DFT results

[rVV10] W2Mo3S6Se4 [#8], nanosheet, number of layers: 2: electron effective mass m* = 0.57 m_e
[r2SCAN] AgCu2Al4 [#166], neutral silver vacancy, supercell size: 28 atoms, reference: pure elements: E_f = 0.83 eV
[r2SCAN] Ca2AgAl7 [#99], neutral calcium-on-aluminum antisite (site 1 of 5), 40 atoms per supercell: mean outward displacement of first-shell atoms from the defect site = 0.180 Å, largest host-atom relaxation distance = 0.465 Å
[optB88-vdW] Ca2HFBrCl [#24]: compression modulus = 34 GPa
[LDA] (010)-oriented InBiO4 surface [#65], d_slab = 10.6 Å: E_vac − E_VBM = 7.51 eV
[r2SCAN] (001)-oriented GdRu2B2 surface [#70], d_slab = 4.9 Å (remark: doubtful: it includes the strain energy of another functional's geometry): E_surf = 2.22 J/m^2
[PBEsol] MgSc5Pt4 [#123]: Voigt–Reuss–Hill shear modulus = 39.47 GPa, aggregate Young's modulus Y (VRH) = 103.7 GPa, stiffness matrix element C11 = 181.1 GPa, stiffness matrix element C12 = 100.3 GPa, stiffness matrix element C13 = 80.23 GPa, stiffness matrix element C33 = 78.53 GPa
[r2SCAN] BaSrB2F10 [Imm2]: electron effective mass m* = 0.56 m_e
[rVV10+U] PuI3 [Cmcm]: largest local spin magnetic moment μ_spin = 4.894 μ_B
[WC] (110)-oriented Cs3H2F surface [#139], d_slab = 12.2 Å: E_vac − E_VBM = 2.82 eV
[PBEsol] Y6RhZn5 [#12]: mean density of states in a window of roughly ±0.4 eV centred on EF = 0.695 states/eV per atom
[r²SCAN+rVV10] Y12Ni6Sn [#204]: mean density of states in a window of roughly ±0.4 eV centred on EF = 0.783 states/eV per atom
[r2SCAN] Ti3Pt5 [#123], neutral platinum vacancy (next to 2 Pt and 8 Ti), 32 atoms per supercell: mean density of states in a window of roughly ±0.4 eV centred on EF = 0.513 states/eV per atom
[r²SCAN+rVV10] V2Pt9Ag [#123]: mean density of states in a window of roughly ±0.4 eV centred on EF = 0.862 states/eV per atom, spin polarization P close to the Fermi level = 28.36 %, largest local spin magnetic moment μ_spin = 1.318 μ_B
[r²SCAN+SOC] CsCl-type ScAu, cadmium replacing scandium, 1/16 substitution (remark: doubtful: it includes the strain energy of another functional's geometry): substitutional energy = 0.79 eV
[HSE06] CoGa2 [Fddd], (010) surface, 4.3 Å film (remark: doubtful: it includes the strain energy of another functional's geometry): E_surf = 1.49 J/m^2
[r2SCAN] Sr2RuGa [#160], aluminum replacing gallium, with 14.3% aluminum: a = 4.282 Å, unit-cell parameter c = 25.00 Å, average nearest-neighbor distance at the 3-coordinate dopant site = 2.459 Å, volume change per atom = 0.165 %
[PBEsol] Zr3AlN, (110) slab, about 10 Å thick, with zinc in place of the outermost aluminum: avg. NN distance rNN = 2.303 Å, z_max − z_min of the atomic positions = 8.316 Å, nearest-neighbour distance from a substitution site to the rest of the slab = 2.768 Å
[HSE06] B5P2AsSb2 [R3m], Bi substituting for Sb (site 2 of 2), 1 in 6: computed maximum bandgap in the neighbourhood of the Fermi energy = 0.919 eV, computed ε(lowest unoccupied) − ε(highest occupied) = 0.919 eV
[BLYP] (10-10)-oriented Sc2TiB6 surface [#191], d_slab = 18.5 Å (remark: doubtful: it includes the strain energy of another functional's geometry): E_surf = 2.33 J/m^2
[SCAN+rVV10] BeZnTe2 [Pmc21], neutral Te vacancy (site 1 of 2), 32-atom cell, from the pure elements (remark: doubtful: it includes the strain energy of another functional's geometry): E_f = 3.62 eV
[PBEsol] titanium aluminum carbide 312 MAX phase, lead replacing titanium (6-fold site), 1/24 substitution: mean density of states in a window of roughly ±0.4 eV centred on EF = 0.309 states/eV per atom
[HSE06+D3(BJ)] Hf3TiS5Se3 [#8], nanosheet, number of layers: 2: computed smallest direct gap = 1.183 eV, reciprocal of the direction-averaged inverse hole effective mass = 0.334 m_e
[r2SCAN] TbB6 [Pm-3m] (remark: doubtful: the cells may be in different spin or electronic states, so their differences needn't come from the stated change): mean density of states in a window of roughly ±0.4 eV centred on EF = 0.615 states/eV per atom, spin polarization P close to the Fermi level = -84.71 %, largest local spin magnetic moment μ_spin = 5.669 μ_B